DFT results

Task: estimate the HSE06 hybrid DFT result for substitutional C on an O site with added H near the amorphous SiO2/amorphous InGaZnO4 interface (2.2 Å deep in a-InGaZnO4, measured from interface 2) (remark: one site in one model; includes a wider rearrangement of the stack; an unsure charge correction; the passivant doesn't stay bonded at the defect; not checked against measurements).
Answer: reaction energy for defect passivation using H2 molecules as source or sink of atoms, Fermi level at the middle of the amorphous InGaZnO4 band gap (exothermic negative) -1.50 eV

Task: estimate the HSE06 on r²SCAN geometries result for Zn2SnO4 (P4122) doped to 3.1×10²¹ cm⁻³ with Ta on the Zn sublattice (12.5% of sites) (neutral dopant in a periodic supercell, site coordinated by 6 O, undoped r2SCAN lattice parameters, site symmetry 1, without SOC) (remark: not checked against measurements).
Answer: calculated mean energy of the second-lowest majority-spin impurity band in the gap above the valence band edge 2.38 eV, calculated second-lowest majority-spin in-gap impurity band bottom above the VBM 1.64 eV, calculated upper edge of the second-lowest majority-channel impurity band within the gap, above the valence-band edge 2.62 eV, filling of the second-lowest majority-spin dopant-induced band in the gap 100 %, share on Ta of the second-lowest majority-spin impurity band in the gap 8 % and fraction of the second-lowest majority-spin in-gap impurity band localized on the neighbors of Ta 39 %